Simulation summary

At the r2SCAN level, cubic LiHfIrGe (space group F-43m, no. 216) shows a unit-cell parameter a of 6.219 Å, a volumetric mass density of 12.43 g/cc, a mean nearest-neighbour (NN) spacing of 2.693 Å, a smallest first-neighbour distance of iridium of 2.693 Å and a largest Ir–ligand distance in the first coordination shell of 2.693 Å.